DFT results

When F5Fe4O3 (space group Cmcm, orthorhombic) is calculated with r2SCAN+U, the K0 is 147 GPa.

We ran HSE06 on Na2Nb2O8SrTa2 (space group Amm2, orthorhombic) and found that its volume per atom is 12 Å³/atom.

We ran r²SCAN on GeRuS4Sn2 (space group Cc, monoclinic) and found that its volume per atom is 22 Å³/atom.

We ran r²SCAN on GaAl(H2S)BrCl5·H2O (space group P1, triclinic) and found that its G-modulus is 2 GPa and its E-modulus is 5 GPa.

We ran r2SCANh on CdGaAlSiAs4 (space group P-421m) and found that its net magnetic moment μ is 0.0 μ_B/atom.

We ran r2SCAN+U on Cs3NiO3 (space group P21/c, monoclinic) and found that its ΔHf is -1.3 eV atom⁻¹.

We ran Boltzmann transport with scattering in proportion to the density of states (r2SCAN's bands fitted to HSE06's, with spin-orbit coupling) on Ru2GeSi (space group P21) (temperature: 600, bands: hse06) and found that its Seebeck coefficient S at 600 K and zero doping for a scattering rate proportional to the density of states is 329 uV/K.

When SnS2 (space group R-3m) is calculated with HSE06 with spin-orbit coupling, the offset of the lowest direct bandgap above the fundamental bandgap (HSE06 hybrid functional with spin–orbit interaction) is 0.24 eV and the HSE06 band gap reduction due to spin-orbit coupling is 0.00 eV.

When GaGe2LiN4 (space group Pmn21, orthorhombic) is calculated with HSE06, the theoretical Eg^dir is 3.63 eV, the theoretical fundamental gap including spin–orbit effects is 3.63 eV, the D_calc is 5.28 g/cm^3 and the energy relative to the most stable decomposition products is 4 meV atom⁻¹.

We ran r²SCAN on CsIr4O24Rb3Ta4 (space group Pmm2, orthorhombic) (temperature: 300) (remark: without scattering by spins) and found that its largest eigenvalue of κ_lat (r2SCAN, phonon BTE, T = 300 K) is 2.06 W/(m·K), its κL (avg., isotopically pure, 300 K, r2SCAN-BTE) is 1.96 W/(m·K), its BTE-calculated LTC along the a axis at 300 K using r2SCAN is 2.06 W/(m·K), its b-axis lattice thermal conductivity at 300 K from the Boltzmann transport equation with r2SCAN is 1.96 W/(m·K) and its lattice thermal conductivity along the c axis at 300 K (BTE, r2SCAN) is 1.85 W/(m·K).

When CdSb2 (space group I4122, tetragonal) (temperature: 600, bands: hse06, carriers: holes, doping: 19) is calculated with r2SCAN's bands fitted to HSE06's (with spin-orbit coupling), the band-gap energy of the bands employed, from HSE06 with spin-orbit coupling (SOC) is 0.33 eV.

We ran r²SCAN on CdZnI4 (space group P-43n) (temperature: 300) and found that its lattice thermal conductivity along the c axis at 300 K (BTE, r2SCAN) is 0.20 W/(m·K).